DFT results

We ran optB88-vdW on V3Cr4 (R-3) and found that its average DOS within approximately ±0.4 eV of the Fermi level is 0.868 states/eV per atom.